Computed values

crystal & symmetry & case & theory & ionization energy [eV] & measured \\
\hline
diindium trioxide (In$_2$O$_3$) & C2/m & (100) surface, 5.8 Å thick film & PBE & 6.26 & In2O3 (Ia-3): ionisation energy = 8.15 eV \\
PtPdS$_4$ & P2/m & 2D form, N = 2 layers & PBE+D3(BJ) & 5.44 & - \\
SnGeSiN$_4$ & P2$_1$/m & (010) surface, 6.2 Å thick film & HSE06@PBE & 6.68 & - \\
GaAlAs$_2$ & R3m & (11$\bar{2}$0) surface, 6.0 Å thick film & HSE06 & 5.64 & - \\